First-principles data

At the DFT-HSE06 level, AsI3N2Sr6 (space group C2/m) shows a calculated energy gap of 2.56 eV.